Calculated properties

- substitutional nitrogen impurity (N_O) in amorphous InGaZnO4 prepared by melt quenching at 3 K/ps, where the host O had one 1.84 Å bond to Ga and two bonds to In of 2.06 and 2.12 Å: HSE06 (relaxed in HSE06) (remark: a learned potential made the glass; not checked against measurements, and a related check on crystals missed; the RPA puts such levels lower in energy; one site in one model) (+1/−1) level's depth below the conduction band minimum 1.03 eV